At the MS-PBEl level, substitutional Pb on the Mg site in MgC2 [P4_2/mnm, No. 136] (1 in 16) shows a substitutional energy of 4.0 eV.
At the DFT (PBEsol) level, substitutional Au on the Nb site (5-fold site) in Ba2Nb5O9 [P4/mmm, No. 123] (1 in 10) shows a substitutional energy of 4.5 eV.
According to DFT (PBEsol), substitutional Lu on the Y site in YCu3Al2 [Cmcm, No. 63] (1 in 4) has a substitutional energy of 0.2 eV.
According to r2SCAN+SOC, substitutional Ga on the Sn site (next to 1 Ge and 3 Sn) in Sn5Ge2Si5 [Pm, No. 6] (1 in 10) (remark: doubtful: it includes the strain energy of another functional's geometry) has a substitutional energy of -0.4 eV.
According to r2SCAN meta-GGA, substitutional Se on the I site (3-fold site) in RbBeI3 [C2/m, No. 12] (1 in 18) has a substitutional energy of 1.3 eV.
According to PET-MAD-S 1.6 (machine-learned potential), Sn substituting for Al in Hf3Ti3Al2 [Pmmm] (1 in 8) has a substitutional energy of -0.2 eV.
According to DFT (PBEsol), Hf substituting for Sc (9-fold site) in Sc5Si2Sb [Fmmm] (1 in 20) has a substitutional energy of 0.3 eV.
At the DFT (PBEsol) level, substitutional Pb on the Au site in NaAuTe [P6_3/mmc, No. 194] (1 in 8) (remark: doubtful) shows a substitutional energy of 1.1 eV.
According to HSE06 hybrid DFT, substitutional C on the N site in La2PtN2 [I4/mmm, No. 139] (1 in 10) has a substitutional energy of 3.2 eV.
According to r2SCAN meta-GGA, substitutional Nb on the Ta site in Ta2WVS8 [P-6m2, No. 187] (1 in 6) (remark: doubtful: it includes the strain energy of another functional's geometry) has a substitutional energy of 0.0 eV.
According to r2SCAN meta-GGA, substitutional Fe on the Rh site in A15 Cr3Rh [Pm-3n, No. 223] (1 in 8) (remark: doubtful: the cells may be in different spin or electronic states, so their differences needn't come from the stated change) has a substitutional energy of -4.8 eV.
According to r2SCAN meta-GGA, substitutional Zn on the Pd site in La4PdAg3 [P4/mmm, No. 123] (1 in 4) has a substitutional energy of 0.8 eV.
According to DFT (PBEsol), substitutional Be on the B site (5-fold site) in MgB4 [Pnma, No. 62] (1 in 32) (remark: doubtful) has a substitutional energy of 1.6 eV.
According to MACE-MPA-0+D3(BJ) (machine-learned potential), substitutional Sb on the As site in Al3BP3As [Pmm2, No. 25] (1 in 4) has a substitutional energy of 1.1 eV.
At the PET-OMat-S (machine-learned potential) level, substitutional Si on the Ga site in Y2GaTe [C2/c, No. 15] (1 in 10) shows a substitutional energy of -0.3 eV.
According to HSE06 hybrid DFT, substitutional Zn on the Mg site in Mg2CuAlSe4 [I-42m, No. 121] (1 in 8) (remark: doubtful: it includes the strain energy of another functional's geometry) has a substitutional energy of 1.1 eV.
According to DFT (PBEsol), substitutional Mo on the W site in Cr2Hf2WC5 [R-3m, No. 166] (1 in 4) has a substitutional energy of -0.2 eV.
According to DFT (PBEsol), substitutional Fe on the Ru site in RuPdGa2 [Fm-3m, No. 225] (1 in 8) has a substitutional energy of 0.7 eV.
According to PET-OMat-S (machine-learned potential), substitutional Sn on the Ga site in Ag2Ga2S3Te [C2, No. 5] (1 in 8) has a substitutional energy of 1.2 eV.
According to DFT (PBEsol), Sr substituting for Ba in BaYBSe4 [P21/m] (1 in 8) has a substitutional energy of 0.4 eV.
According to AM05, Ir substituting for Co in V6RhCo [Pm-3] (1 in 4) (remark: doubtful: it includes the strain energy of another functional's geometry) has a substitutional energy of -1.1 eV.
At the GAM level, substitutional Si on the Ga site (next to 4 Sb) in InGa3P2Sb2 [P-4m2, No. 115] (1 in 12) (remark: doubtful) shows a substitutional energy of 1.1 eV.
According to MS-B86bl, Sn substituting for Sb (site 1 of 3) in Ca2TiPd3Sb4 [C222] (1 in 12) (remark: doubtful: it includes the strain energy of another functional's geometry) has a substitutional energy of -0.1 eV.
According to DFT (PBEsol), substitutional O on the N site (site 3 of 3) in PbN3Br [Pnma, No. 62] (1 in 24) has a substitutional energy of 0.3 eV.
At the MACE-MPA-0 (machine-learned potential) level, Si substituting for In in Pd2ZnIn [P4/mmm] (1 in 8) shows a substitutional energy of 0.4 eV.
According to r2SCAN meta-GGA, substitutional Ga on the vanadium site in A15 V3Au (1 in 24) has a substitutional energy of -0.3 eV.
At the DFT (PBEsol) level, substitutional Ir on the Co site in L21 NbCo2Al (1 in 16) shows a substitutional energy of -0.2 eV.
At the DFT-LDA level, substitutional Br on the O site (site 5 of 5) in beta-V2O5 [P2_1/m, No. 11] (1 in 20) (remark: doubtful: it includes the strain energy of another functional's geometry) shows a substitutional energy of 5.0 eV.
According to vdW-DF, Pt substituting for Ni in NiWO4 [P2/c] (1 in 4) (remark: doubtful: it includes the strain energy of another functional's geometry) has a substitutional energy of 2.8 eV.
According to r2SCAN meta-GGA, Cr substituting for Nb in Nb [Im-3m] (1 in 32) has a substitutional energy of 0.7 eV.
At the DFT (PBEsol) level, substitutional Al on the Si site (next to 6 Sc and 3 Zr) in ScZrSi [P31m, No. 157] (1 in 18) shows a substitutional energy of 1.8 eV.
At the BEEF-vdW level, substitutional Na on the Bi site in skippenite (Bi2Se2Te) [R-3m, No. 166] (1 in 14) (remark: doubtful: it includes the strain energy of another functional's geometry) shows a substitutional energy of 0.2 eV.